Calculated properties

When triclinic Ti16N17 (space group P-1, No. 2) is calculated with r2SCAN+rVV10, the density is 5.25 g/cm³, the energy above competing phases is -6 meV/atom, the cohesive energy is 6.85 eV/atom and the states at Fermi level is 0.31 per eV per atom. When orthorhombic Cs5KBa3Ta4O16 (space group Amm2, No. 38) (spin polarization neglected) is calculated with r2SCAN+rVV10, the density is 6.49 g/cm³ and the cohesive energy is 5.91 eV/atom. We ran r²SCAN on tetragonal Ta3Pd (space group P4/nmm, No. 129) and found that its density is 15.68 g/cm³, its cohesive energy is 7.19 eV/atom and its states at Fermi level is 0.988 per eV per atom. When double perovskite Ba2ScTaO6 is calculated with r²SCAN, the density is 7.09 g/cm³, the energy above competing phases is -103 meV/atom and the cohesive energy is 6.81 eV/atom.